At the r2SCAN level, InAlN2 (P-6m2) (pressurized to 8 GPa) shows an a-axis length of 3.520 Å, a c of 4.509 Å, a calculated density of 5.828 g/cm3, an average nearest-neighbour interatomic distance of 2.032 Å, a minimum first-shell coordination distance d_min of In of 2.032 Å and a largest In–ligand distance in the first coordination shell of 2.032 Å.

At the PBE level, Ag2Y (Fd-3m) (same cell size and shape as Li2Y) shows a near-Fermi-level density of states (DOS, window half-width ≈ 0.2 eV) of 0.864 states/eV per atom, an arithmetic mean of the Voigt and Reuss shear moduli of 15.60 GPa, a VRH-averaged elastic modulus E of 42.51 GPa, a single-crystal elastic constant C11 of 74.22 GPa, a single-crystal elastic constant C12 of 39.97 GPa and a single-crystal elastic constant C44 of 14.67 GPa.

At the PET-OMAD-S (machine-learned potential) level, P2Te (P4/nmm) (remark: doubtful: it includes the strain energy of another functional's geometry) shows a formation enthalpy of 0.15 eV/atom.

According to PBE+D3(BJ), titanium disulfide (P-3m1) ((0001) biaxial strain, ε = +1.5%) has a relative change in the (0001) interplanar spacing of -0.577 %.

At the PBEsol level, TiMoN2 (P-3m1) (same cell size and shape as ZrMoN2) (remark: without LO-TO splitting) shows a maximum zone-center phonon frequency (no LO-TO splitting) of 473 1/cm.

According to optB88-vdW, LaCo3Pb2 (P6/mmm) (at 3 GPa) (remark: doubtful) has a near-Fermi-level density of states (DOS, window half-width ≈ 0.2 eV) of 0.633 states/eV per atom.

At the WC level, TaMoW2 (Pmmm) shows a formation enthalpy of -0.11 eV/atom.

At the LDA level, ZnAl2S2Se2 (Cmm2) (remark: doubtful) shows a hole effective mass m_h* harmonically averaged over directions of 0.603 mₑ.

Experimentally, WSe2 (P63/mmc) has a static permittivity of 9 (along c). According to PBE+D3(BJ), 2H-tungsten diselenide (P63/mmc) has a total (electronic + ionic) dielectric constant of 13.3.

At the LDA level, Pb4SnS3Te2 (I4mm) shows a formation enthalpy of -0.43 eV/atom.

According to PBE, Sr2SnZrO6 (P4/mmm) (at 3 GPa) has a computed E_gap of 4.00 eV.

According to GFN1-xTB (tight binding), Zr3S4 (Cmmm) ((100) biaxial strain, ε = +1.5%) has a volume per atom of 22.0 A^3/atom.

At the AM05 level, K3CrF6 (Fm-3m) shows a largest on-site spin moment of 2.834 μ_B.

At the r2SCAN level, TiSnSi2O8 (P3) (pressurized to 4 GPa) shows an electron effective mass m* of 1.62 mₑ.

At the PBE+D4 level, AlB2-type MgB2 (P6/mmm) (+1.5% uniaxial strain along [1-100]) shows a N(E_F) of 0.232 states/eV per atom, a Fermi-surface average of v_F of 8.425 10⁵ m/s, an elastic strain energy of 2.686 meV atom⁻¹ and a uniaxial stress σ (positive in tension) of 6.211 GPa.

According to HSE06, In4ScAlN6 (P3m1) has a computed lowest direct band-gap energy E_dir of 1.729 eV.

At the PBE+U level, TlMnNiF6 (Imma) shows a largest on-site spin moment of 3.840 μ_B.

According to PBE+D3(BJ), HgZnS2 (P3m1) (-0.5% biaxial strain in the (10-10) plane) (remark: without LO-TO splitting) has a maximum zone-center phonon frequency (no LO-TO splitting) of 333 1/cm.

According to MACE-MPA-0 (machine-learned potential), Na3CuCl4 (P-43m) has a volume per atom of 27.8 A^3/atom.

According to WC, Co2GeSi (P21/c) has a volume per atom of 12.2 A^3/atom.

At the rSCAN level, Sc2InBN4 (P4/mmm) shows a near-Fermi-level density of states (DOS, window half-width ≈ 0.2 eV) of 0.110 states/eV per atom.

According to PBEsol, bismuth antimonate (Cmmm) ((001) biaxial strain, ε = +1.6%) has a lowest q = 0 optical phonon frequency ν_opt (minus sign if imaginary) of 91.86 1/cm, a ⟨ε_∞⟩ of 6.486 and a static refractive index n(0) averaged over directions of 2.547.

At the PET-OMAD-S (machine-learned potential) level, Zr3NbC4 (R-3m) ((0001) biaxial strain, ε = +0.5%) shows a volume per atom of 12.3 A^3/atom.

According to PBE, HfO2 (Pca21) (-1.2% biaxial strain in the (001) plane) has a largest Hf–ligand distance in the first coordination shell of 2.238 Å and a relative change in the (001) interplanar spacing of 0.719 %.

According to MACE-MPA-0 (machine-learned potential), MnVNP (Cc) has a volume per atom of 11.4 A^3/atom.

According to r2SCAN, In2Ga2NSb3 (R3m) has a formation enthalpy of 0.15 eV/atom.

According to PBEsol, RuPdTi2Ge4 (Pm) has an average of the 6 shortest interatomic distances from the Ti site of 2.620 Å.

According to PET-OMAD-S (machine-learned potential), NbWTi2O8 (P2/m) ((010) biaxial strain, ε = +1%) has an elastic strain energy of 2.478 meV atom⁻¹ and a direction-averaged in-plane stress σ_ip (positive for tension) of 3.635 GPa.

At the PET-MAD-S 1.6 (machine-learned potential) level, SnCdTe2 (R-3m) shows a volume per atom of 30.2 A^3/atom.

At the LDA level, BST50 (Fm-3m) ((110) biaxial strain, ε = +2.4%) shows a volume per atom of 12.3 A^3/atom.

At the AM05 level, CuInW2O8 (C2/c) ((001) plane strained biaxially by +1%, remaining dimensions unchanged) shows an elastic strain energy of 1.881 meV atom⁻¹ and a direction-averaged in-plane stress σ_ip (positive for tension) of 2.458 GPa.

According to PBEsol, NbWAsP3 (Cm) ((001) plane strained biaxially by +2.4%, remaining dimensions unchanged) has a near-Fermi-level density of states (DOS, window half-width ≈ 0.2 eV) of 0.455 states/eV per atom, an elastic strain energy of 20.51 meV atom⁻¹ and a direction-averaged in-plane stress σ_ip (positive for tension) of 8.438 GPa.